| crystal | case | method | remark | result |
|---|---|---|---|---|
| methylated amorphous SiO<sub>2</sub> with 2.8 × 10¹⁴ Si-CH<sub>3</sub>/cm² and 1.4 × 10¹⁴ OH/cm² (SiOCH model) | reaction OH* + HexSH → C6H13S* + H2O (HexSH = hexanethiol), 1.45 nm² of surface per supercell | optB88-vdW//r²SCAN+rVV10 | not checked against measurements; one patch of a glass that a learned potential made; the slab may have a lower form | reaction energy from the separated reactants to the adsorbed products -0.28 eV; overall energy change of reaction from isolated reactants to isolated products 0.12 eV; ΔE<sub>des</sub> (gaseous product) 0.40 eV |
| Mo(110), with half a layer of O in threefold hollows (2×1) | reaction TiCl4 → TiCl3* + Cl* (dissociative adsorption), 1.12 nm² cell | r²SCAN+rVV10 | not checked against measurements | reaction energy with the separated reactants as the zero of energy, to the product -2.53 eV; reaction energy for the lowest-energy site found, from separated reactants to product -3.11 eV |
| W (110), bare | reaction nPrCOOH → C4H7O2* + H* (by C-H scission; nPrCOOH = butanoic acid), 1.13 nm² of surface per supercell | RPBE//r²SCAN+rVV10 | not checked against measurements | reaction energy from the separated reactants to the adsorbed products, with the surface annealed -0.55 eV |
| reaction Al(Me-amd)(CH3)2* → Al(Me-amd)(CH3)* + CH3* on Al-terminated RuAl(100) | Me-amd: N,N'-dimethylacetamidinate | rev-vdW-DF2 | this method puts whole depositions too far uphill | reaction energy relative to isolated adsorbed species, without coadsorbate interactions 0.14 eV |
| anatase TiO<sub>2</sub>(001) ALD starting surface with 4.7 terminal hydroxyls (OH) per nm² | reaction O-H* + TiCl4 → O-TiCl3* + HCl (first ligand exchange), slab model with a 1.28 nm² lateral cell | r²SCAN+rVV10 | not checked against measurements | energy of reaction from isolated reactants to isolated products, at the best site identified -0.48 eV |
| surface reaction CH<sub>2</sub>(ads) + O(ads) → CH(ads) + OH(ads) on Rh(211) | - | rev-vdW-DF2 | not checked against measurements | reaction energy relative to isolated adsorbed species, without coadsorbate interactions -0.66 eV |
| reaction Ru(cymene)(chd)* + O* → Ru(cyclo[CH2CHCHCHCHCH])(cymene)* + OH* on Ru(0001) | chd: 1,3-cyclohexadiene, cymene: p-cymene | rev-vdW-DF2 | this method puts whole depositions too far uphill | reaction energy relative to isolated adsorbed species, without coadsorbate interactions -1.82 eV |
| the reaction CO* → C* + O* on Mo/Si-terminated tetragonal MoSi2(110) | - | RPBE//rev-vdW-DF2 | not checked against measurements | reaction energy relative to isolated adsorbed species, without coadsorbate interactions 0.07 eV |
| the reaction NO* → N* + O* on Si-terminated C49-TiSi2(021) (axes a < c < b) | - | r²SCAN+rVV10//rev-vdW-DF2 | not checked against measurements; the surface itself rearranges | reaction energy relative to isolated adsorbed species, without coadsorbate interactions -3.49 eV |
| splitting of W(OH)F<sub>4</sub>* into WF<sub>4</sub>* and OH* on the tetragonal WSi<sub>2</sub>(112) surface with silicon as the outermost layer | - | r²SCAN+rVV10//rev-vdW-DF2 | this method puts whole depositions too far uphill | reaction energy relative to isolated adsorbed species, without coadsorbate interactions -0.11 eV |
| Langmuir–Hinshelwood step H<sub>2</sub>* + F* → HF* + H* on Si/Ti-terminated Ti<sub>5</sub>Si<sub>3</sub>(0001) | - | rev-vdW-DF2 | not checked against measurements; the program warned about an electronic state | reaction energy relative to isolated adsorbed species, without coadsorbate interactions 1.10 eV |
| amorphous Si3N4 | reaction Si-N + NH3 → Si-NH2 + H-N of one molecule with one Si-N bond, at one 1.84 Å bond picked as typical, with the attacked Si bonded to 4 N, and the leaving N to 3 Si at angles of 102° and 118° to the bond | r²SCAN+rVV10 | this method missed its lab check on reaction energies; a learned potential made the glass; other bonds change too | reaction energy relative to the gas-phase molecule and the pristine glass (negative = exothermic) 1.43 eV |